Calculated properties

BC/Mo(110)
functional: rev-vdW-DF2
sum of net atomic Bader charges over the adsorbate: -1.32 e
adsorbate-induced work function change, one adsorbate per 1.12 nm²: 0.16 eV
largest harmonic frequency of the adsorbed species: 1186 cm^-1

hydrolysis of the Si–Sn bond in the SiGeSn cluster model Si(OH)₃-SnH₃ by H2O in aqueous solution, microsolvated by 3 additional waters, in pure water, associative channel
functional: ωB97M-V/C-PCM//B3LYP-D4
remark: this method missed its lab check
relative Gibbs energy of IM3 at 25 °C (bond broken, new group bound to the center, separated reactants = 0): 52.7 kJ/mol
free-energy change at 25 °C on going from the separated reactants to the fourth transition state (in which Si–O breaks and H is transferred): 59.8 kJ/mol
Gibbs energy of the fourth intermediate relative to the separated reactants (with the bond broken and a new group on the center, 25 °C): 24.8 kJ/mol
relative Gibbs energy of TS5 (H transfer, 25 °C, separated reactants = 0): 20.8 kJ/mol
ΔG of the product complex vs. separated reactants (25 °C): -74.5 kJ/mol

sulfur adatom on copper (111)
functional: transition-state theory on PBEsol with r2SCAN+rVV10's prefactor
remark: the same calculation in r2SCAN+rVV10 missed its lab check on barriers
k_hop per path along the easiest direction (T = 25 °C): 7.9e+09 s⁻¹
k_hop per path along the easiest direction (T = 100 °C): 2.8e+10 s⁻¹
k_hop per path along the easiest direction (T = 250 °C): 1.2e+11 s⁻¹

gas-phase reaction TaBr₅ + CH₃OH → Ta(CH₃O)Br₄ + HBr
functional: transition-state theory with Eckart tunneling on ωB97M-V//ωB97X-D3(BJ)
remark: this method missed its lab check on rates; overstated, as the saddle lies below the reactants
log10 of the reaction efficiency k/k_coll at 100 °C in the high-pressure limit: -3.5
log10 of the reaction efficiency k/k_coll at 200 °C in the high-pressure limit: -3.8
log10 of the reaction efficiency k/k_coll at 300 °C in the high-pressure limit: -4.0
log10 of the reaction efficiency k/k_coll at 400 °C in the high-pressure limit: -4.1

amorphous mixed oxide of indium, gallium and zinc in the atomic proportions 4:1:1, O atom (bonded to 3 In and 1 Zn; 3.32 Å from the defect) at an O vacancy (charge +2; the missing O was bonded to 3 In and 1 Ga; nearest metals In at 2.2 Å, In at 2.3 Å, In at 2.4 Å, Ga at 2.4 Å and In at 3.1 Å)
functional: HSE06 on r2SCAN geometries
remark: such values missed their lab check; a learned potential made the glass
¹⁷O C_Q: 3.04 MHz

amorphous In-Zn oxide (In:Zn = 5:1), O atom (bonded to 3 In; 2.65 Å from the defect) at interstitial H (charge +1; as a hydroxyl; nearest metals In at 2.6 Å, In at 2.7 Å, In at 2.9 Å, In at 3.0 Å and In at 3.2 Å)
functional: LAK on r2SCAN geometries
remark: such values missed their lab check; a learned potential made the glass
¹⁷O C_Q: 4.67 MHz

bare TiN(100), reaction [C4H10N]* + Ru(tmm)(CO)3 → [C4H10N]Ru(tmm)(CO)2* + CO (Ru(tmm)(CO)3 = tricarbonyl(trimethylenemethane)ruthenium) at a full inhibitor layer of butylamine (bound by BuNH2 → C4H10N* + ½ H2; 5.6 per nm²), less one molecule per cell,, 1.78 nm² cell
functional: optB88-vdW//r2SCAN+rVV10
remark: not checked against measurements; a higher saddle may lie on the way; a spectator ligand has slipped on or left its metal; an unconfirmed saddle; its electronic state is in doubt
activation barrier relative to the adsorbed state: 2.47 eV

titanium trialuminide (I4/mmm), freestanding nanowire (growth direction [100], diameter 0.65 nm), D022 structure, 8 atoms per repeat, as Al6Ti2, 300 K, current along the wire
functional: RPBE on rescaled r2SCAN geometries
remark: not checked against measurements
ballistic conductance for a Fermi level shift of -0.2 eV: 3.65 G₀
ballistic conductance for a Fermi level shift of -0.1 eV: 2.86 G₀
ballistic conductance for a Fermi level shift of +0.1 eV: 2.31 G₀
ballistic conductance for a Fermi level shift of +0.2 eV: 2.30 G₀

4H-silicon carbide (P6₃mc), Fᵢ–N_C complex, 4H polytype, charge +1, spin 1/2, on the quasi-cubic site of C, about Cs symmetry, nucleus: F with 2 Si at 1.63 to 2.00 Å, part of the defect, 1.95 Å from the atom with the most spin
functional: PBEsol on HSE06 geometries
remark: this charge is never the stable one
spin density integrated over the atom's Voronoi cell: 0.078 electrons

amorphous SiO₂ film surface with an areal OH density of 4.1/nm², reaction O-H* + RuCpEt(CO)2 → O-RuEt(CO)2* + CpH (RuCpEt(CO)2 = dicarbonyl(cyclopentadienyl)(ethyl)ruthenium) at a full inhibitor layer of (dimethylamino)trimethylsilane (bound by SiMe3(NMe2) + H* → SiC3H9* + C2H7N; 2.8 per nm²), lateral cell area: 1.45 nm²
functional: ωB97M-V//r2SCAN+rVV10
remark: not checked against measurements; one patch of a glass that a learned potential made; the separated products may be too high; the slab has a lower form
ΔE_rxn (separated reactants → separated products): 2.69 eV

amorphous Al₂O₃ film surface with an areal OH density of 7.2/nm², tetrakis(dimethylamido)hafnium adsorbed on a full inhibitor layer of ethanol (bound by EtOH + OH* → C2H5O* + H2O; 5.4 per nm²), less one molecule per cell,, lateral cell area: 1.11 nm²
functional: r2SCAN+rVV10
remark: not checked against measurements; one patch of a glass that a learned potential made; the slab has a lower form
molecular E_ads, negative for exothermic adsorption: -0.87 eV

acid hydrolysis of the Si–N bond in the silicon nitride cluster model Si(NH₂)₃-NHSi(NH₂)₃ by H₃O⁺ in aqueous solution, 3 extra explicit H2O, [etchant] = 1 M, associative pathway
functional: PBE0-D3(BJ)/SMD//B3LYP-D4
remark: this method missed its lab check; in ωB97M-V/SMD it lies below a neighboring minimum, so is no barrier from that side
Gibbs free energy of the second transition state (H transfer) relative to the separated reactants at 25 °C: -49.2 kJ/mol
ΔG_TS4 relative to the sum of the isolated reactants (transfer of 2 H, T = 25 °C): -45.2 kJ/mol
relative Gibbs energy of TS5 (H transfer, 25 °C, separated reactants = 0): -41.3 kJ/mol

GaN (wurtzite), Ca content 16.7% and Ta content 8.33% of cation sites, cell and ions relaxed to zero stress, single Ga₃₆Ca₈Ta₄N₄₈ SQS cell
functional: HSE
remark: not checked against measurements
k_t²: 3.1 %

amorphous Ga-Zn-O with Ga:Zn = 1:2, O atom (neighbours Ga at 1.82 Å (which has 3 O), Zn at 1.96 Å (5 O), Zn at 2.04 Å (4 O); 3.03 Å from the defect) at an O vacancy (charge +1; the missing O was bonded to 1 Ga and 2 Zn; nearest metals Zn at 1.4 Å, Ga at 1.8 Å, Zn at 3.0 Å, Zn at 3.3 Å and Ga at 3.4 Å)
functional: HSE06 on r2SCAN geometries
remark: a learned potential made the glass; this form is never the stable one in HSE06
integrated s spin density within the atom's PAW sphere: 0.005 electrons
on-site p spin magnetisation within the PAW radius: 0.056 electrons

amorphous In-Ga-Zn oxide (In:Ga:Zn = 4:2:3), O atom (bonded to 1 In, 1 Ga and 1 Zn at 1.85 to 2.08 Å), defect-free, quenched sample 2
functional: HSE06 on r2SCAN geometries
remark: such values missed their lab check; a learned potential made the glass
¹⁷O C_Q: 4.22 MHz

beta-silicon nitride (P6₃/m), Hg_Si, μ_tot(q = -3) = 1 μB, μ_tot(q = -4) = 0 μB
functional: r²SCAN
remark: it has rearranged away from the named sites; one charge is never the lowest (negative U); an unsure charge correction; such barriers missed their lab check, and real ones can be far lower
Eb,n (classical, CC diagram, q = -3 before capture): 0.00 eV
Marcus barrier for electron capture in charge state -3: 0.00 eV

layered hexagonal (held flat) Ga0.75Sc0.25N with compensating vacancies on 4.17% of the cation sites and compensating vacancies on 4.17% of the N sites, stress-free, one quasi-random Ga34Sc12N46 cell
functional: HSE06 on r2SCAN+rVV10 geometries
remark: not checked against measurements
ΔE_VBM with respect to the wurtzite phase (aligned at anion sites): 0.34 eV
conduction band minimum relative to that of the wurtzite phase, anion-aligned: -0.61 eV

I2 stacking fault on (0001) in a random wurtzite Al0.75Sc0.25N alloy, segregation not included
functional: PBEsol on r2SCAN geometries
remark: the same calculation in r2SCAN missed its lab check
stacking fault energy: 405 mJ/m²

hydrogen-passivated (2×1) reconstruction of the silicon (001) surface, outside the reaction site, reaction Ge2H6(g) → Ge2H5* + H* (dissociative adsorption; Ge2H5 goes to the Ge atom and H to the Si atom) at the two atoms of one dimer (bare Si and bare Ge), 2.36 nm² slab cell
functional: transition-state theory on ωB97M-V//r2SCAN+rVV10
remark: r2SCAN+rVV10 missed its lab check on barriers
lg(r/s⁻¹) per free surface site, gas → TS, 1 Torr, 400 °C: 2.4
lg(r/s⁻¹) per free surface site, gas → TS, 1 Torr, 600 °C: 2.3
lg(r/s⁻¹) per free surface site, gas → TS, 1 Torr, 800 °C: 2.2
lg(r/s⁻¹) per free surface site, gas → TS, 1 Torr, 1000 °C: 2.2
common logarithm of the rate constant in s⁻¹ for the adsorbed reactant to cross the barrier at 400 °C: 9.2
common logarithm of the rate constant in s⁻¹ for the adsorbed reactant to cross the barrier at 600 °C: 9.9

clean (0001) surface of ruthenium, (ethylcyclopentadienyl)(pyrrolyl)ruthenium adsorbed on a full inhibitor layer of aniline (bound by aniline → C6H6N* + ½ H2; 1.9 per nm²), 1.57 nm² periodic slab, gas held at 10 Pa
functional: transition-state theory on r2SCAN+rVV10
remark: not checked against measurements; the inhibitors move aside, over an unknown barrier; with estimated vibrations
common logarithm of the fraction of sites occupied by the intact molecule at equilibrium at 250 °C, disregarding reactions: 0.0

P42/nmc tetragonal ZrO₂ containing 3.12% barium and 6.25% niobium on the metal sites, cell and ions relaxed to zero stress, single Zr₂₉Nb₂BaO₆₄ SQS cell
functional: r2SCAN+rVV10
remark: the tetragonal cell is distorted, and is tetragonal only on average; the cell is held, and may deform if free
effective frequency of the polar phonons: 216 cm^-1

the reaction CH3C(CH2)NC(CH3)NC(CH2)CH3* → CH3C(CH2)NC(CH3)NC(CH2)CH2* + H* on Ni-terminated δ-Ni2Si(100) (axes b < a < c)
functional: rev-vdW-DF2
remark: this method missed its lab check
energy barrier for the surface reaction from the adsorbed initial state: 0.80 eV

copper germanide (Pmmn), slip on (010) with slip vector [100], cut between planes with d = 2.08 Å, axes chosen so that a > c > b
functional: LDA on r2SCAN geometries
remark: not checked against measurements
unstable SFE with both in-plane and out-of-plane relaxation: 439 mJ/m²

the gas-phase dissociative electron attachment e⁻ + PtBr → Pt + Br⁻
functional: PBE0-D3(BJ)//ωB97X-D3(BJ)
remark: not checked against measurements; a ground state's spin is unsure
thermochemical threshold Eth(0 K): -0.33 eV

(0001)-oriented GaN with OH (θ = 0.75) and H₂O (θ = 0.25) preadsorbed on separate top Ga atoms, plus HF adsorbed at an areal density of 3.8 × 10¹⁴ cm⁻², lateral cell area of 1.05 nm²
functional: r2SCAN+rVV10
remark: a rebuilt layer, which a real surface needn't reach; the polar slab has an unscreened field; the starting surface has a lower form
ΔE_vac vs. the unmodified surface (referenced to the potential deep in the slab): 0.68 eV

a-InGaZnO₄ at a low density of 5.24 g/cm³, H atom (neighbours In at 1.80 Å (which has 4 O), In at 2.22 Å (5 O); nearest O at 2.63 and 2.67 Å) at an O vacancy holding one H (charge +1; as H on metal; the missing O was bonded to 2 In and 2 Zn; nearest metals In at 2.0 Å, Zn at 2.2 Å, In at 2.2 Å, Zn at 2.3 Å and Ga at 3.4 Å)
functional: r²SCAN
remark: such values missed their lab check, which had only other elements; a learned potential made the glass
C_Q(²H): 0.047 MHz
asymmetry parameter of the nuclear quadrupole interaction: 0.26

hydroxylated monoclinic HfO₂(1̄11) slab carrying 2.3 bridging and 2.3 terminal OH groups per square nanometer, band of the torsion of OH bonded to Hf (mixed with the bend of OH bonded to Hf; 2 modes per cell) at the reacting site after the step Mo(CO)6 → Mo(CO)5* + CO, lateral cell size 1.3 nm²
functional: rev-vdW-DF2
remark: such values missed their lab check in r2SCAN+rVV10; the product may have lower forms; less sure, as it couples to atoms that were held
intensity-weighted average harmonic wavenumber: 564 cm^-1

two-atom system of uncharged Ni and Ta in free space, state: lowest found, energy reference: free atoms
functional: scalar-relativistic MP2
remark: not checked against measurements; lacks spin-orbit coupling, which matters here; less sure, as one determinant describes the pair poorly
interatomic potential energy U(r) at r = 1 Å: 129.3 eV
interatomic potential energy U(r) at r = 1.1 Å: 75.18 eV
interatomic potential energy U(r) at r = 1.2 Å: 42.73 eV

RuSb (Pnma)
functional: RPBE
remark: not checked against measurements
electron-phonon coupling strength λ: 0.738
a-axis transport EPC constant: 0.962
λtr (∥ b): 0.728
transport EPC constant λtr (c axis): 0.917
logarithmic average phonon frequency ω_log: 11.2 meV

amorphous mixed oxide of indium, gallium and zinc in the atomic proportions 1:2:1, O atom (neighbours Ga at 1.91 Å (which has 4 O), Ga at 1.95 Å (4 O), In at 2.23 Å (5 O), In at 2.30 Å (4 O); 2.88 Å from the defect) at an O vacancy (charge +1; the missing O was bonded to 3 In and 1 Ga; nearest metals In at 2.4 Å, In at 2.4 Å, In at 2.6 Å, Ga at 2.9 Å and Zn at 3.1 Å)
functional: HSE06 on r2SCAN geometries
remark: a learned potential made the glass; it may ionize in a larger cell; this form is never the stable one in HSE06
integrated s spin density within the atom's PAW sphere: 0.016 electrons
on-site p spin magnetisation within the PAW radius: 0.062 electrons

amorphous In-Ga-Zn oxide (In:Ga:Zn = 1:1:4), Ga atom (with a share of the trapped electrons; neighbours O at 1.84, 1.86 and 1.90 Å; nearest metal Zn at 2.51 Å; 1.63 Å from the defect) at an O vacancy (charge 0; the missing O was bonded to 1 Ga and 2 Zn; nearest metals Zn at 1.5 Å, Ga at 1.6 Å, Zn at 1.8 Å, Zn at 3.4 Å and In at 3.6 Å)
functional: r²SCAN
remark: a learned potential made the glass
ns(defect) − ns(no defect) within the same atom's sphere: 0.07

rutile TiO2 (P42/mnm), In on Ti's site
functional: r2SCAN with HSE06 band edges + a polaron self-interaction correction
remark: the host's gap is unsure; this method missed its lab check
transition level ε(−1/0) measured from the VBM: 0.07 eV
transition level ε(−1/0) measured down from the CBM: 3.31 eV